Simulation summary

Formula & Symmetry & Theory & Sunlight absorbed by an opaque piece [%] & Daylight through a 10 nm film [%] & Width of hyperbolic range [eV] & Mean interband ε2 from 800 to 2500 nm \\
\hline
Y2RhAs & Amm2 & r²SCAN & 50 & 26 & 0.00 & 29 \\
Ge$_{6}$La$_{4}$Mg$_{5}$ & No. 36 & r²SCAN & 52 & 20 & 0.00 & 12 \\